H5As3O10 (#2), sheet, 1 layer | r2SCAN+D4 | orientationally averaged effective hole mass (harmonic average) 3.934 m₀
HgZnMg2SeTe3 (#39) | PBEsol+D3(BJ) | orientationally averaged effective hole mass (harmonic average) 0.238 m₀
Zn4MgCd3S5Se3 (#8) | DFT-PBE | orientationally averaged effective hole mass (harmonic average) 0.403 m₀ | excess enthalpy over a mechanical mixture of Cm Cd3Zn5S5Se3 and Cm Cd3Mg5S5Se3 6.192 meV/atom
ZrPtS2Se2 (Pm) | DFT-PBE | orientationally averaged effective hole mass (harmonic average) 0.702 m₀
Ga4CdZnO8 (#216) | DFT-PBEsol (remark: doubtful) | orientationally averaged effective hole mass (harmonic average) 2.071 m₀
BiSbSe2Te (#160) | DFT-PBEsol (remark: doubtful: the gap is so narrow that the bands may be inverted) | orientationally averaged effective hole mass (harmonic average) 0.113 m₀
YLaP2O8 (#119) | DFT-PBEsol (remark: doubtful) | orientationally averaged effective hole mass (harmonic average) 3.360 m₀
Ag6AsPS6 (#146) | DFT-PBEsol | orientationally averaged effective hole mass (harmonic average) 0.515 m₀